r²SCAN+rVV10 gives a free-standing Hf0.5Zr0.5O2 slab (parent phase: monoclinic P21/c, orientation: (011), cation layers: 8) (Hf and Zr on alternating planes, each surface covered with 1 NH3 per 38 Å² cell) (remark: not checked against measurements; sensitive to the arrangement of H) a ⟨q_Bader⟩ of cations in cation layer 7 (numbered from the higher-E_vac side) of 2.65 e and a ⟨q_Bader⟩ of cations in cation layer 8 (numbered from the higher-E_vac side) of 2.63 e.
r²SCAN+rVV10 gives a free-standing (100) film of 8 cation layers cut from tetragonal (P42/nmc) ZrO2 (indexed on a 3.6 × 3.6 × 5.2 Å cell, with 3 × (O added as a peroxide) on each face per 37 Å² cell) (remark: not checked against measurements; it may have no barrier to the lower form; only metastable) a ⟨q_Bader⟩ of cations in cation layer 7 (numbered from the higher-E_vac side) of 2.66 e and a ⟨q_Bader⟩ of cations in cation layer 8 (numbered from the higher-E_vac side) of 2.63 e.